Computed values

## the reaction Ru(CO)5* → Ru(CO)4* + CO* on Ru(0001) precovered with 3.8 CO per nm², 1.59 nm² cell
RPBE//rev-vdW-DF2 results
remark: the saddle is mainly another motion than the bond's breaking; the top lies below the separated reactants or products
transition-state level on the energy profile, with the gas-phase reactant as zero: -1.59 eV
transition-state destabilization relative to the clean surface, both energies referenced to the gas (positive = less stable): 0.65 eV

## reaction MoCp(CO)2(NO)* → MoCp(CO)(NO)* + CO* on Mo(110) precovered with 6.8 O per nm², surface cell area 1.75 nm²
rev-vdW-DF2 results
remark: this method missed its lab check on clean surfaces' barriers; the barrier may be too high, as the path starts above the reactants' lowest state
transition-state level on the energy profile, with the gas-phase reactant as zero: -4.49 eV
transition-state destabilization relative to the clean surface, both energies referenced to the gas (positive = less stable): 1.10 eV

## the reaction CH3CH(CH3)OH* → CH3CH(CH3)O* + H* on Rh(111) precovered with 2.5 Me-amd per nm², 1.57 nm² cell, Me-amd: N,N'-dimethylacetamidinate
RPBE//rev-vdW-DF2 results
remark: any barrier to entering the layer is left out
transition-state level on the energy profile, with the gas-phase reactant as zero: 1.63 eV

## bond-breaking step that turns adsorbed SiCl$_{2}$F$_{2}$ into adsorbed SiClF$_{2}$ plus chlorine adatom on Co/Si-terminated CoSi$_{2}$(110)
RPBE//rev-vdW-DF2 results
transition-state level on the energy profile, with the gas-phase reactant as zero: 1.09 eV

## dissociation of adsorbed SiI$_{3}$N(CH$_{3}$)$_{2}$ to adsorbed N(CH$_{3}$)$_{2}$ and SiI$_{3}$ on Sc/Si-terminated ScSi(010) (c < a < b setting)
r2SCAN+rVV10//rev-vdW-DF2 results
remark: the same calculation in rev-vdW-DF2 missed its lab check; it probably has a faster way to split; only an estimate, as no saddle converged; a reactant or product has no intact minimum
transition-state level on the energy profile, with the gas-phase reactant as zero: -1.22 eV

## the reaction Si3H8* → SiH3SiHSiH3* + H* on Si-terminated tetragonal MoSi2(112) precovered with 14.5 F per nm², 1.24 nm² cell
optB88-vdW//rev-vdW-DF2 results
remark: the same calculation in rev-vdW-DF2 missed its lab check on clean surfaces' barriers; the layer has a lower arrangement that the search missed; the surface itself rearranges; counts from the reactant's rearranged layer; may include a further rebuilding of the surface
transition-state level on the energy profile, with the gas-phase reactant as zero: 0.51 eV
transition-state destabilization relative to the clean surface, both energies referenced to the gas (positive = less stable): 0.69 eV

## dissociation of adsorbed WO$_{2}$Cl$_{2}$ into WOCl$_{2}$* and O* on Si-terminated WSi$_{2}$(112) (tetragonal phase) bearing 4.0 N(CH$_{3}$)$_{2}$ per nm², surface cell area 1.24 nm²
rev-vdW-DF2 results
remark: this method missed its lab check on clean surfaces' barriers; the surface itself rearranges; the layer rearranges into a higher form than its reference, and a lower one may exist; any barrier to entering the layer is left out
transition-state level on the energy profile, with the gas-phase reactant as zero: -0.54 eV

## SiH$_{4}$* → SiH$_{3}$* + H*, Co/Si-terminated CoSi(100), 3.2 Me-amd nm⁻² precoverage, 1.56 nm² cell, Me-amd: N,N'-dimethylacetamidinate
rev-vdW-DF2 results
remark: this method missed its lab check on clean surfaces' barriers; the layer has a lower arrangement that the search missed
transition-state level on the energy profile, with the gas-phase reactant as zero: -0.55 eV

## reaction Ti(N(CH3)2)3(Cp)* → Ti(N(CH3)2)3* + (Cp)* on Si/Ti-terminated C54-TiSi2(131) (axes a < b < c)
rev-vdW-DF2 results
remark: this method missed its lab check
transition-state level on the energy profile, with the gas-phase reactant as zero: -1.94 eV

## reaction NiCp2* → Ni(Cp)* + (Cp)* on Ni/Si-terminated NiSi(111) precovered with 2.6 N(CH3)2 per nm², surface cell area 1.54 nm²
r2SCAN+rVV10//rev-vdW-DF2 results
remark: the same calculation in rev-vdW-DF2 missed its lab check on clean surfaces' barriers; any barrier to entering the layer is left out; only an estimate, as no saddle converged
transition-state level on the energy profile, with the gas-phase reactant as zero: 0.21 eV

## reaction Ru(tmm)(CO)3* → Ru(tmm)(CO)2* + CO* on Al-terminated RuAl(100) precovered with 6.2 CH3 per nm², 1.61 nm² cell, tmm: trimethylenemethane
RPBE//rev-vdW-DF2 results
remark: DFT didn't follow the whole path
transition-state level on the energy profile, with the gas-phase reactant as zero: 3.92 eV
transition-state destabilization relative to the clean surface, both energies referenced to the gas (positive = less stable): 3.42 eV

## reaction AlH3(N(CH3)3)* → AlH2(N(CH3)3)* + H* on Al-terminated θ-CuAl2(001) precovered with 2.2 hfac per nm², 1.83 nm² cell, hfac: hexafluoroacetylacetonate
optB88-vdW//rev-vdW-DF2 results
remark: the same calculation in rev-vdW-DF2 missed its lab check on clean surfaces' barriers; the layer has a lower arrangement that the search missed; counts from the reactant's rearranged layer; the top may be too high, as its layer is in a higher form than the reactant's; the search may have missed a lower arrangement of the layer
transition-state level on the energy profile, with the gas-phase reactant as zero: -1.66 eV

## reaction Al(CH3)3* → Al(CH3)2* + CH3* on Al-terminated γ-TiAl(110) precovered with 8.8 Cl per nm², surface cell area 1.37 nm²
optB88-vdW//rev-vdW-DF2 results
remark: the same calculation in rev-vdW-DF2 missed its lab check on clean surfaces' barriers; the layer has a lower arrangement that the search missed; the surface itself rearranges; counts from the reactant's rearranged layer; the search may have missed a lower arrangement of the layer; may include a further rebuilding of the surface; the layer is metastable; any barrier to entering the layer is left out
transition-state level on the energy profile, with the gas-phase reactant as zero: -0.44 eV

## reaction Ir(C2H4)2(acac)* → Ir(C2H4)2* + acac* on Ir(211) precovered with 2.2 Si per nm², 1.82 nm² cell, acac: acetylacetonate
RPBE//rev-vdW-DF2 results
transition-state level on the energy profile, with the gas-phase reactant as zero: -0.56 eV

## reaction IrCl(CO)3* → Ir(CO)3* + Cl* on Si-terminated IrSi(011) (axes b < a < c) precovered with 7.6 Cl per nm², surface cell area 1.57 nm²
rev-vdW-DF2 results
remark: this method missed its lab check on clean surfaces' barriers; the barrier may be far too high, as the path may not begin at the reactant's lowest pose; the layer rearranges into a higher form than its reference, and a lower one may exist
transition-state level on the energy profile, with the gas-phase reactant as zero: 0.14 eV

## SiH$_{3}$CH$_{3}$* → SiH$_{2}$CH$_{3}$* + H* on F-precovered, Si-terminated TaSi$_{2}$(10$\bar{1}$2) (15.7 F/nm²), surface cell area 1.53 nm²
optB88-vdW//rev-vdW-DF2 results
remark: the same calculation in rev-vdW-DF2 missed its lab check on clean surfaces' barriers; the layer has a lower arrangement that the search missed; the surface itself rearranges; counts from the reactant's rearranged layer; the search may have missed a lower arrangement of the layer; may include a further rebuilding of the surface; any barrier to entering the layer is left out
transition-state level on the energy profile, with the gas-phase reactant as zero: 0.19 eV

## the reaction Co(tmeda)Cl2* → Co(CH3N(CH3)CH2CHN(CH3)CH3)Cl2* + H* on Co(0001), tmeda: tetramethylethylenediamine
optB88-vdW//rev-vdW-DF2 results
remark: the same calculation in rev-vdW-DF2 missed its lab check; the barrier may be far too high, as the path may not begin at the reactant's lowest pose; it probably has a faster way to split; further bonds break past the saddle
transition-state level on the energy profile, with the gas-phase reactant as zero: -0.34 eV

## the reaction SiH3CH3* → SiH2CH3* + H* on Si-terminated MnP-type RhSi(011) (axes b < a < c) precovered with 4.4 PF3 per nm², 1.58 nm² cell
r2SCAN+rVV10//rev-vdW-DF2 results
remark: the same calculation in rev-vdW-DF2 missed its lab check on clean surfaces' barriers; any barrier to entering the layer is left out; the top lies below the separated reactants or products
transition-state level on the energy profile, with the gas-phase reactant as zero: -0.38 eV